At the HSE06 + SOC level, holes in KBe2(BO3)F2 (space group R-3c) shows a highest power factor normalised by the relaxation time at 300 K of 16 ×10¹⁰ W/(m K² s), a highest power factor normalised by the relaxation time at 600 K of 24 ×10¹⁰ W/(m K² s) and a highest power factor normalised by the relaxation time at 900 K of 28 ×10¹⁰ W/(m K² s).
According to r2SCAN + SOC, p-type transport in TlLuTe₂ (space group R3̄m) (remark: The undoped crystal's own electrons and holes change the coefficient by 10 μV/K or more up to 10¹⁸ per cm³ at 900 K, and the second set's often at heavier doping and lower temperature too. Those values hang on the gap, and on giving electrons and holes the same relaxation time. r2SCAN usually makes a gap too narrow. HSE06 gives these bands a gap of 0.79 eV) has a highest power factor normalised by the relaxation time at 300 K of 1.8 ×10¹⁰ W/(m K² s), a highest power factor normalised by the relaxation time at 600 K of 4.9 ×10¹⁰ W/(m K² s) and a highest power factor normalised by the relaxation time at 900 K of 8.9 ×10¹⁰ W/(m K² s).
According to HSE06 + SOC, p-type transport in tetragonal Ruddlesden-Popper Sr₃Hf₂O₇ has a highest power factor normalised by the relaxation time at 300 K of 10 ×10¹⁰ W/(m K² s), a highest power factor normalised by the relaxation time at 600 K of 29 ×10¹⁰ W/(m K² s) and a highest power factor normalised by the relaxation time at 900 K of 39 ×10¹⁰ W/(m K² s).
According to HSE06 + SOC, electrons in C8HCsN4O2 (space group P-1) (remark: The electrons are so heavy that they may hop rather than move in bands, which the calculation assumes) has a highest power factor normalised by the relaxation time at 300 K of 2.7 ×10¹⁰ W/(m K² s), a highest power factor normalised by the relaxation time at 600 K of 3.0 ×10¹⁰ W/(m K² s) and a highest power factor normalised by the relaxation time at 900 K of 2.7 ×10¹⁰ W/(m K² s).